First-principles data

With dielectric-dependent r2SCAN hybrid on r2SCAN geometries, we obtain for Cu on Si's site at the 90° Shockley partial in Si (silicon) (space group #227) (Burgers vector 1/6⟨112⟩, line along ⟨110⟩, glide plane (111), core structure: glide set, with the double-period reconstruction, one defect per 15.4 Å of line) (remark: the same calculation in r2SCAN missed its lab check) an E_b to the dislocation (q = -1, E_b > 0 attractive) of 1.45 eV.